{"compound": "CdCl2-type NiCl₂", "method": "PBE+D2", "net magnetic moment [μB/atom]": 0.67}